First-principles data

According to HSE06, Sr3HfTi2O9 in P4/mmm has a theoretical minimum direct band gap of 3.487 eV.
At the PBEsol level, CdHfO3 in Pm-3m shows a volume of 13.4 Å³/atom.
At the PBE+D3 level, GeCO4 in P21 shows a directionally averaged hole effective mass (harmonic mean) of 3.987 mₑ.
At the PBEsol level, MoWO5 in Amm2 shows a formation energy of -2.06 eV/atom.
According to PBE, LiAg3 in I4/mmm (biaxially strained by +1.5% in the (001) plane) has a theoretical VBM–CBM gap of 0.00 eV.
At the GFN1-xTB (tight binding) level, ordered Sn0.75Si0.25 in P-4m2 (ε_[110] = +1.6%, uniaxial) shows a volume of 30.7 Å³/atom.
According to PBEsol, PdRhCo4Pt2 in P2/m has a net magnetic moment μ of 1.10 μB per atom.
According to PET-OMAD-S (machine-learned potential), ordered SnS0.5Se0.25Te0.25 in Cmmm (remark: without LO-TO splitting) has a highest Γ-point phonon frequency of 174 1/cm.